Simulation summary

Within r2SCAN+rVV10, HgBiSb (space group C2/m) is found to have an elongation of the equilibrium shape of 1.01, a flatness of the equilibrium shape of 1.03, a share of the equilibrium shape on its main form of face of 30 %, a mean surface energy of the equilibrium shape of 0.376 J/m², a formation energy of a 5 nm particle of 0.147 eV per atom and a sphericity of the equilibrium shape of 0.89.
Ti<sub>16</sub>C<sub>5</sub>N<sub>3</sub> (space group Cm, monoclinic) was studied in r2SCAN, where its elongation of the equilibrium shape equals 1.08, its flatness of the equilibrium shape equals 1.01, its mean surface energy of the equilibrium shape equals 2.323 J/m², its formation energy of a 5 nm particle equals -0.749 eV per atom and its sphericity of the equilibrium shape equals 0.94.
Within r2SCAN+rVV10, Sr5Ga6O14 (space group P21/c) is found to have an elongation of the equilibrium shape of 1.07, a flatness of the equilibrium shape of 1.045, a share of the equilibrium shape on its main form of face of 24 %, a mean surface energy of the equilibrium shape of 1.20 J/m², a formation energy of a 5 nm particle of -2.473 eV per atom and a sphericity of the equilibrium shape of 0.95.
Sc3AsTe2 (space group C2/m) was studied in r2SCAN, where its elongation of the equilibrium shape equals 1.01, its flatness of the equilibrium shape equals 1.001, its share of the equilibrium shape on its main form of face equals 67 %, its mean surface energy of the equilibrium shape equals 0.50 J/m², its formation energy of a 5 nm particle equals -1.327 eV per atom and its sphericity of the equilibrium shape equals 0.81.
CaRhBi2 (space group P4/nmm) was studied in r2SCAN+rVV10, where its elongation of the equilibrium shape equals 1.05, its flatness of the equilibrium shape equals 1, its share of the equilibrium shape on its main form of face equals 76 %, its mean surface energy of the equilibrium shape equals 0.71 J/m², its formation energy of a 5 nm particle equals -0.408 eV per atom and its sphericity of the equilibrium shape equals 0.91.
Within r2SCAN, Zr2Ni4Zn3 (space group C2/m) is found to have an elongation of the equilibrium shape of 1.01, a flatness of the equilibrium shape of 1.06, a share of the equilibrium shape on its main form of face of 18 %, a mean surface energy of the equilibrium shape of 1.83 J/m², a formation energy of a 5 nm particle of -0.187 eV per atom and a sphericity of the equilibrium shape of 0.96.
Ba8Bi5S (space group I-4) was studied in r2SCAN+rVV10 (remark: with most of the surface rearranged), where its elongation of the equilibrium shape equals 1, its flatness of the equilibrium shape equals 1.02, its share of the equilibrium shape on its main form of face equals 20 %, its mean surface energy of the equilibrium shape equals 0.57 J/m², its formation energy of a 5 nm particle equals -1.157 eV per atom and its sphericity of the equilibrium shape equals 0.97.
Sr<sub>2</sub>MgPt<sub>7</sub>P<sub>3</sub> (space group I-4m2, tetragonal) was studied in r2SCAN, where its elongation of the equilibrium shape equals 1, its flatness of the equilibrium shape equals 1.1, its mean surface energy of the equilibrium shape equals 1.08 J/m², its formation energy of a 5 nm particle equals -0.827 eV per atom and its sphericity of the equilibrium shape equals 0.91.
Cu2GeTe3 (space group Imm2) was studied in r2SCAN+rVV10, where its elongation of the equilibrium shape equals 1.05, its flatness of the equilibrium shape equals 1.05, its share of the equilibrium shape on its main form of face equals 31 %, its mean surface energy of the equilibrium shape equals 0.49 J/m², its formation energy of a 5 nm particle equals 0.005 eV per atom and its sphericity of the equilibrium shape equals 0.95.
orthorhombic BiSbSe3 (space group Pnma) was studied in r2SCAN+D4, where its elongation of the equilibrium shape equals 1.13, its flatness of the equilibrium shape equals 1.72, its share of the equilibrium shape on its main form of face equals 33 %, its mean surface energy of the equilibrium shape equals 0.29 J/m², its formation energy of a 5 nm particle equals -0.284 eV per atom and its sphericity of the equilibrium shape equals 0.85.
Within r2SCAN, WP<sub>4</sub> (space group C2/c, monoclinic) is found to have an elongation of the equilibrium shape of 1.08, a flatness of the equilibrium shape of 1.016, a share of the equilibrium shape on its main form of face of 44 %, a mean surface energy of the equilibrium shape of 1.10 J/m², a formation energy of a 5 nm particle of -0.139 eV per atom and a sphericity of the equilibrium shape of 0.90.
Within r2SCAN+rVV10, Sr2Pd3Sb3 (space group Immm) is found to have an elongation of the equilibrium shape of 1.12, a flatness of the equilibrium shape of 1.05, a mean surface energy of the equilibrium shape of 0.899 J/m², a formation energy of a 5 nm particle of -0.711 eV per atom and a sphericity of the equilibrium shape of 0.94.
Ta<sub>4</sub>CN (space group C2/m, monoclinic) was studied in r2SCAN, where its elongation of the equilibrium shape equals 1.12, its flatness of the equilibrium shape equals 1.008, its mean surface energy of the equilibrium shape equals 2.43 J/m², its formation energy of a 5 nm particle equals -0.537 eV per atom and its sphericity of the equilibrium shape equals 0.86.
LuCuO<sub>2</sub> (space group R-3m, rhombohedral) was studied in r2SCAN, where its elongation of the equilibrium shape equals 1.53, its flatness of the equilibrium shape equals 1, its share of the equilibrium shape on its main form of face equals 83 %, its mean surface energy of the equilibrium shape equals 0.938 J/m², its formation energy of a 5 nm particle equals -2.452 eV per atom and its sphericity of the equilibrium shape equals 0.84.
Hf<sub>3</sub>V<sub>2</sub>Ge<sub>3</sub> (space group P6<sub>3</sub>/mcm, hexagonal) was studied in r2SCAN+rVV10, where its elongation of the equilibrium shape equals 1.02, its flatness of the equilibrium shape equals 1, its share of the equilibrium shape on its main form of face equals 45 %, its mean surface energy of the equilibrium shape equals 2.22 J/m², its formation energy of a 5 nm particle equals -0.429 eV per atom and its sphericity of the equilibrium shape equals 0.95.
LiSrBS3 (space group Pnma) was studied in r2SCAN+rVV10, where its elongation of the equilibrium shape equals 1.25, its flatness of the equilibrium shape equals 1.01, its share of the equilibrium shape on its main form of face equals 32 %, its mean surface energy of the equilibrium shape equals 0.531 J/m², its formation energy of a 5 nm particle equals -1.367 eV per atom and its sphericity of the equilibrium shape equals 0.87.
Within r2SCAN+rVV10, Hf<sub>3</sub>B<sub>4</sub> (space group Immm, orthorhombic) is found to have an elongation of the equilibrium shape of 1.01, a flatness of the equilibrium shape of 1.275, a share of the equilibrium shape on its main form of face of 43 %, a mean surface energy of the equilibrium shape of 2.98 J/m², a formation energy of a 5 nm particle of -0.653 eV per atom and a sphericity of the equilibrium shape of 0.92.
Within r2SCAN+rVV10, Ga<sub>8</sub>BiSb<sub>7</sub> (space group F-43m, cubic) is found to have an elongation of the equilibrium shape of 1, a flatness of the equilibrium shape of 1, a mean surface energy of the equilibrium shape of 0.684 J/m², a formation energy of a 5 nm particle of -0.022 eV per atom and a sphericity of the equilibrium shape of 0.95.
full-Heusler Ni<sub>2</sub>MnSb was studied in r2SCAN, where its elongation of the equilibrium shape equals 1, its flatness of the equilibrium shape equals 1, its mean surface energy of the equilibrium shape equals 1.042 J/m², its formation energy of a 5 nm particle equals -0.074 eV per atom and its sphericity of the equilibrium shape equals 0.91.
Sr2Mg12Pd7 (space group P-6) was studied in r2SCAN+rVV10, where its elongation of the equilibrium shape equals 1.04, its flatness of the equilibrium shape equals 1, its share of the equilibrium shape on its main form of face equals 46 %, its mean surface energy of the equilibrium shape equals 1.015 J/m², its formation energy of a 5 nm particle equals -0.325 eV per atom and its sphericity of the equilibrium shape equals 0.96.
Y<sub>2</sub>ZnGa<sub>3</sub> (space group P3m1, trigonal) was studied in r2SCAN, where its elongation of the equilibrium shape equals 1, its flatness of the equilibrium shape equals 1.17, its share of the equilibrium shape on its main form of face equals 37 %, its mean surface energy of the equilibrium shape equals 1.16 J/m², its formation energy of a 5 nm particle equals -0.502 eV per atom and its sphericity of the equilibrium shape equals 0.93.
perovskite SmCrO<sub>3</sub> was studied in r2SCAN+U, where its elongation of the equilibrium shape equals 1.02, its flatness of the equilibrium shape equals 1.024, its mean surface energy of the equilibrium shape equals 1.70 J/m², its formation energy of a 5 nm particle equals -3.039 eV per atom and its sphericity of the equilibrium shape equals 0.92.
GdThTe<sub>6</sub> (space group Amm2, orthorhombic) was studied in r2SCAN+rVV10, where its elongation of the equilibrium shape equals 1.05, its flatness of the equilibrium shape equals 2.71, its share of the equilibrium shape on its main form of face equals 55 %, its mean surface energy of the equilibrium shape equals 0.36 J/m², its formation energy of a 5 nm particle equals -1.005 eV per atom and its sphericity of the equilibrium shape equals 0.79.
NbMoB (space group Cmcm) was studied in r2SCAN, where its elongation of the equilibrium shape equals 1, its flatness of the equilibrium shape equals 1, its share of the equilibrium shape on its main form of face equals 30 %, its mean surface energy of the equilibrium shape equals 3.202 J/m², its formation energy of a 5 nm particle equals -0.235 eV per atom and its sphericity of the equilibrium shape equals 0.96.
wurtzite InN (space group P63mc) was studied in r2SCAN+rVV10, where its elongation of the equilibrium shape equals 1.21, its flatness of the equilibrium shape equals 1, its share of the equilibrium shape on its main form of face equals 37 %, its mean surface energy of the equilibrium shape equals 1.813 J/m², its formation energy of a 5 nm particle equals 0.073 eV per atom and its sphericity of the equilibrium shape equals 0.94.
Rh<sub>2</sub>Pt<sub>3</sub> (space group I4/mmm, tetragonal) was studied in r2SCAN, where its elongation of the equilibrium shape equals 1, its flatness of the equilibrium shape equals 1.1, its mean surface energy of the equilibrium shape equals 1.964 J/m², its formation energy of a 5 nm particle equals 0.209 eV per atom and its sphericity of the equilibrium shape equals 0.93.
Y4Al2O (space group I4/mmm) was studied in r2SCAN+rVV10, where its elongation of the equilibrium shape equals 1, its flatness of the equilibrium shape equals 1.25, its share of the equilibrium shape on its main form of face equals 28 %, its mean surface energy of the equilibrium shape equals 1.162 J/m², its formation energy of a 5 nm particle equals -0.921 eV per atom and its sphericity of the equilibrium shape equals 0.94.
Ba<sub>2</sub>La<sub>2</sub>O<sub>5</sub> (space group Pnma, orthorhombic) was studied in r2SCAN+rVV10 (remark: with most of the surface rearranged), where its elongation of the equilibrium shape equals 1.04, its flatness of the equilibrium shape equals 1.038, its share of the equilibrium shape on its main form of face equals 49 %, its mean surface energy of the equilibrium shape equals 0.87 J/m², its formation energy of a 5 nm particle equals -3.114 eV per atom and its sphericity of the equilibrium shape equals 0.94.
Ba<sub>3</sub>Sn<sub>4</sub>Bi (space group I4/mcm, tetragonal) was studied in r2SCAN+rVV10 (remark: with most of the surface rearranged), where its elongation of the equilibrium shape equals 1, its flatness of the equilibrium shape equals 1.05, its share of the equilibrium shape on its main form of face equals 42 %, its formation energy of a 5 nm particle equals -0.638 eV per atom and its share of the equilibrium shape on {001} equals 17.1 %.
Within r2SCAN, PdTl<sub>2</sub>As (space group R3m, rhombohedral) is found to have an elongation of the equilibrium shape of 1, a flatness of the equilibrium shape of 3.86, a share of the equilibrium shape on its main form of face of 64 %, a mean surface energy of the equilibrium shape of 0.266 J/m² and a formation energy of a 5 nm particle of -0.110 eV per atom.
Within r2SCAN, Co2HfAl (space group Fm-3m) is found to have an elongation of the equilibrium shape of 1, a flatness of the equilibrium shape of 1, a mean surface energy of the equilibrium shape of 2.437 J/m², a formation energy of a 5 nm particle of -0.287 eV per atom and a sphericity of the equilibrium shape of 0.94.
Within r2SCAN+rVV10, LiScZn<sub>17</sub> (space group R3m, rhombohedral) is found to have an elongation of the equilibrium shape of 1.01, a flatness of the equilibrium shape of 1, a share of the equilibrium shape on its main form of face of 27 %, a mean surface energy of the equilibrium shape of 1.20 J/m², a formation energy of a 5 nm particle of 0.007 eV per atom and a sphericity of the equilibrium shape of 0.96.